Simulation summary

crystal	case	method	remark	⁷⁵As isotropic hyperfine coupling constant a$_{iso}$ [MHz]	axial component T of the As-75 hyperfine tensor (A∥ = a$_{iso}$ + 2T) [MHz]
zinc-blende GaAs	complex of an O dopant on an As site and a S dopant on an As site (O$_{As}$–S$_{As}$), charge +1, spin 1/2, about Cs symmetry, nucleus: As with 4 Ga at 2.45 to 2.47 Å, 10.12 Å from the atom with the most spin	HSE	this charge is never the stable one; the isotropic part lacks core polarization; in a test radical the isotropic part was over 25% off the all-electron value	6.02	1.46